First-principles data

## Sn2GeZnO4 (Pm)
GAM results
calculated minimum direct band gap: 1.129 eV

## In3Pt2 (P-3m1), -2% axial strain in the [11-20] direction
DFT (PBEsol) results
V/N: 19.6 Å^3/atom

## In4ScY3 (Im-3m)
DFT (r2SCAN) results
DOS near EF (about ±0.2 eV): 0.494 states/eV per atom

## AlBaCaO6Ru (F-43m)
SevenNet-l3i5 (machine-learned potential) results
remark: not the ground state
V/N: 12.0 Å^3/atom